Calculated properties

Formula  Space group  System  Theory  Remark  Surface formation energy [J m⁻²]  measured
orthorhombic PdAuIn$_{4}$Sb$_{4}$ (010)  No. 21  17.7 Å thin film  PBEsol  -  0.4  -
trigonal PtNiSi (11$\bar{2}$0)  No. 156  3.9 Å thin film  PET-OMat-S (machine-learned potential)  -  1.6  -
rhombohedral InAlO$_{3}$ (11$\bar{2}$0)  No. 160  6.6 Å thin film  PBE  -  1.1  -
tetragonal PbSnTe$_{2}$ (110)  No. 123  9.6 Å thin film  LDA  doubtful: it includes the strain energy of another functional's geometry  0.3  -
tetragonal CuNiAl (100)  No. 107  5.9 Å thin film  PET-OMat-S (machine-learned potential)  -  1.9  -
cubic Ti (110)  No. 225  5.7 Å thin film  MEAM (force field)  -  2.3  Ti (P63/mmc): mean surface energy = 1.7 J/m²
orthorhombic HfTaSi (010)  No. 62  7.2 Å thin film  optB88-vdW  doubtful: it includes the strain energy of another functional's geometry  2.7  -
rutile TiO$_{2}$ (110)  No. 136  6.4 Å thin film  PBEsol  doubtful: it includes the strain energy of another functional's geometry  0.5  TiO2 (rutile, P42/mnm): mean surface energy = 2.2 J/m² (calorimetry)
PtPdGeSi  Pmc21  (010) surface, 12.3 Å film  PBE  -  1.6  -
orthorhombic IrPtSi$_{2}$ (100)  No. 31  3.5 Å thin film  LDA  -  1.8  -
Pb4SnSe5  R-3m  (010) surface, 4.3 Å film  PBE  doubtful: it includes the strain energy of another functional's geometry  0.2  -
Pt3In5Ga  I-4m2  (100) surface, 9.1 Å film  PBE  -  0.8  -
fluorite-type CoSi$_{2}$ (111)  -  15.4 Å thin film  PBEsol  -  1.7  -
tetragonal Zr$_{2}$PtCu (110)  No. 123  7.0 Å thin film  PBEsol  -  1.8  -
Ag  Fm-3m  (111) surface, 12.0 Å film  SCC-DFTB (tight binding)  -  1.1  Ag (Fm-3m): mean surface energy = 1.14 J/m² (crystal-vapor)
tetragonal BaAl$_{4}$ (100)  No. 139  6.8 Å thin film  PBE  doubtful: it includes the strain energy of another functional's geometry  0.8  -
MnP-type WP  Pnma  (001) surface, 12.5 Å film  PBE  doubtful: it includes the strain energy of another functional's geometry  2.2  -
monoclinic TaNSe (010)  No. 14  8.6 Å thin film  PBEsol  -  0.9  -
pyrite-type ZnSe$_{2}$ (110)  -  6.7 Å thin film  LDA  doubtful: it includes the strain energy of another functional's geometry  0.6  -
InGa2As3  Imm2  (010) surface, 12.5 Å film  r2SCAN  doubtful: it includes the strain energy of another functional's geometry  0.7  -
chalcostibite CuSbS$_{2}$ (100)  -  12.0 Å thin film  r2SCAN  -  0.5  -
orthorhombic WVO$_{4}$ (100)  No. 65  9.9 Å thin film  PBEsol  not the ground state  1.3  -
tetragonal MgZrRuIn (110)  No. 99  9.3 Å thin film  PET-OMat-S (machine-learned potential)  -  1.3  -
orthorhombic WFeCo$_{2}$P$_{2}$ (100)  No. 31  5.4 Å thin film  PBEsol  -  2.6  -